a free-standing (210) film of 8 cation layers cut from antipolar orthorhombic (Pbca) ZrO2, indexed on a 10.1 × 5.3 × 5.1 Å cell, with 6 H2O taken up on each face per 74 Å² cell; one-shot HSE06 on r²SCAN+rVV10 orbitals and geometries (remark: this method missed its lab check; sensitive to the arrangement of H; the k-mesh can miss a band edge); ionisation energy from the bulk band edge (mean of both faces) 7.17 eV